Simulation summary

a-SiO2 (4.1 OH/nm²), reaction MoOF4 → MoOF3* + F* at a full inhibitor layer of (dimethylamino)trimethylsilane (bound by SiMe3(NMe2) + H* → SiC3H9* + C2H7N; 2.8 per nm²), less one molecule per cell,, lateral cell area 1.45 nm², under 10 Pa of gas
functional: transition-state theory on rev-vdW-DF2//r2SCAN+rVV10
remark: not checked against measurements; an unconfirmed saddle; one patch of a glass that a learned potential made; the product can fall back, so it assumes a further step that takes 1 s; the slab has a lower form; with estimated vibrations
log10 of the net rate per site in s⁻¹, ignoring competing reactions (250 °C): -8.7
log10 of the net rate per site in s⁻¹, ignoring competing reactions (400 °C): -9.9
log10 of the net rate per site in s⁻¹, ignoring competing reactions (550 °C): -10.6

bare Ru(0001) surface, reaction Ti(NMe2)4 → C8H23N4Ti* + H* (by C-H scission; Ti(NMe2)4 = tetrakis(dimethylamido)titanium) at a full inhibitor layer of aniline (bound by aniline → C6H6N* + ½ H2; 1.9 per nm²), less one molecule per cell,, lateral cell area 1.57 nm², under 10 Pa of gas
functional: transition-state theory on optB88-vdW//r2SCAN+rVV10
remark: not checked against measurements; with estimated vibrations
log10 of the net rate per site in s⁻¹, ignoring competing reactions (150 °C): 4.2
log10 of the net rate per site in s⁻¹, ignoring competing reactions (250 °C): 4.2
log10 of the net rate per site in s⁻¹, ignoring competing reactions (350 °C): 4.1

a-Si3N4 with 4.3 NH2/nm² and 4.3 NH/nm², reaction Mo(C6H6)2 → Mo(C6H6)* + C6H6 at a full inhibitor layer of acetic acid (bound by AcOH + NH2* → C2H3O2* + NH3; 4.3 per nm²), lateral cell area 1.16 nm², under 10 Pa of gas
functional: transition-state theory on optB88-vdW//r2SCAN+rVV10
remark: not checked against measurements; a structure isn't fully relaxed; from a constrained structure, not a true saddle; its edge-sharing tetrahedra may be unusually reactive; one patch of a glass that a learned potential made; the slab has a lower form; the true top may be higher; with estimated vibrations
log10 of the net rate per site in s⁻¹, ignoring competing reactions (150 °C): -9.6
log10 of the net rate per site in s⁻¹, ignoring competing reactions (250 °C): -7.2
log10 of the net rate per site in s⁻¹, ignoring competing reactions (350 °C): -5.6

amorphous Al2O3 with 7.2 OH per nm², reaction [C6H4N3]* + MoO2Cl2 → Cl* + [C6H4N3]MoO2Cl at a full inhibitor layer of benzotriazole (bound by benzotriazole + OH* → C6H4N3* + H2O; 3.6 per nm²), 1.11 nm² cell, gas at 10 Pa
functional: transition-state theory on optB88-vdW//r2SCAN+rVV10
remark: not checked against measurements; from a constrained structure, not a true saddle; one patch of a glass that a learned potential made; the slab has a lower form; the top may be a constrained point on the way into the layer; with estimated vibrations
log10 of the net rate per site in s⁻¹, ignoring competing reactions (250 °C): -16.2
log10 of the net rate per site in s⁻¹, ignoring competing reactions (400 °C): -12.8
log10 of the net rate per site in s⁻¹, ignoring competing reactions (550 °C): -10.7